Computed values

- h-boron nitride [P6_3/mmc], B-site Al, at the measured lattice, charge -1, spin 1/2, about Cs symmetry, nucleus: B with 3 N at 1.49 to 1.50 Å, with the most spin: DD-PBE0 on HSE06 geometries (remark: this charge is never the stable one) isotropic ¹¹B hyperfine coupling a 48.7 MHz, axial ¹¹B hyperfine coupling b (A∥ = a + 2b) 20.7 MHz, quadrupole coupling eQVzz/h of ¹¹B 1.46 MHz, net spin on the atom (in its Voronoi cell) 0.330 electrons
- 4H-silicon carbide, pair made of C-site B and Si-site vanadium, 4H polytype, charge -1, spin 1/2, on the quasi-cubic site of C and the quasi-cubic site of Si, about Cs symmetry, nucleus: B with 3 Si at 1.92 to 1.93 Å and 1 V at 2.00 Å, part of the defect, 2.0 Å from the atom with the most spin: HSE06 (remark: a mean over unlike nuclei or directions; sensitive to the k-mesh; in a test radical the isotropic part was over 25% off the all-electron value) isotropic ¹¹B hyperfine coupling a -24.8 MHz, axial ¹¹B hyperfine coupling b (A∥ = a + 2b) 1.19 MHz
- wurtzite AlN [P63mc], B on Al's site next to S on N's site, charge 0, spin 1/2, about Cs symmetry, nucleus: B with 3 N at 1.60 to 1.61 Å, part of the defect and with the most spin: PBEsol on HSE06 geometries (remark: this charge is never the stable one) isotropic ¹¹B hyperfine coupling a 72.1 MHz, axial ¹¹B hyperfine coupling b (A∥ = a + 2b) 29.3 MHz, quadrupole coupling eQVzz/h of ¹¹B 0.27 MHz, net spin on the atom (in its Voronoi cell) 0.414 electrons